{"formula": "hexagonal Ti2Ge2N", "sg": "P63/mmc, No. 194", "xc": "DFT (PBEsol)", "K_0 [GPa]": 153}
{"formula": "(110)-oriented tetragonal Bi2AgO6 surface", "sg": "P42/mnm, No. 136", "xc": "DFT (PBEsol)", "E_vac − E_F [eV]": 6.61}
{"formula": "(001)-oriented monoclinic Th3Ga3CsTe3 surface", "sg": "C2/m, No. 12", "case": "same facet, different termination", "xc": "r2SCAN+rVV10", "specific surface energy [J m⁻²]": 0.41}
{"formula": "(001)-oriented triclinic Pb2BF7 surface", "sg": "P-1, No. 2", "xc": "r2SCAN+rVV10", "ionisation energy [eV]": 8.28}
{"formula": "orthorhombic GaHoBa2Se5", "sg": "Pnma, No. 62", "xc": "HSE06 hybrid DFT", "mass per unit volume [g/cc]": 5.69, "decomposition energy (negative if stable) [meV per atom]": 55}
{"formula": "(101)-oriented tetragonal CoSi4 surface", "sg": "I4/mmm, No. 139", "case": "without spin polarization", "xc": "r2SCAN meta-GGA", "specific surface energy [J m⁻²]": 1.22}
{"formula": "monoclinic Nb4TiS4", "sg": "Cm, No. 8", "xc": "r2SCAN meta-GGA", "mass per unit volume [g/cc]": 5.90, "decomposition energy (negative if stable) [meV per atom]": 20, "cohesive energy of the solid [eV atom⁻¹]": 5.82, "electronic DOS g(E_F) [per eV per atom]": 0.39}
{"formula": "Ba3PtO4", "sg": "Pmm2", "xc": "HSEsol", "theoretical direct gap E_g^dir [eV]": 1.29, "theoretical E_g (with SOC) [eV]": 1.18, "mass per unit volume [g/cc]": 7.79, "decomposition energy (negative if stable) [meV per atom]": -2}
{"formula": "Ni2Pd3Pt5", "sg": "P4/mmm", "case": "(105) surface", "xc": "r2SCAN meta-GGA", "specific surface energy [J m⁻²]": 1.68}
{"formula": "hexagonal BiBa2NaSe", "sg": "P63/mmc, No. 194", "xc": "r2SCAN meta-GGA", "average volume per atom [Å³ per atom]": 36.6}
{"formula": "cubic GaAc3O", "sg": "Pm-3m, No. 221", "xc": "r2SCAN meta-GGA", "magnetic moment per atom [μB/atom]": 0.00}
{"formula": "monoclinic La9C56", "sg": "C2/m, No. 12", "xc": "a learned potential, on slabs that it relaxed and DFT didn't", "mean surface energy γ of the equilibrium morphology (slabs relaxed by ML force field, not by DFT) [J m⁻²]": 0.88, "surface area share of the dominant form in the equilibrium morphology (slabs relaxed by ML potential, not DFT) [%]": 66, "equilibrium morphology flatness from MLFF-optimised slabs without DFT re-optimisation": 5.57, "equilibrium morphology elongation (slabs optimised with an ML potential, not with DFT)": 1.03, "Wulff shape sphericity (MLIP-relaxed slabs, no DFT relaxation)": 0.59}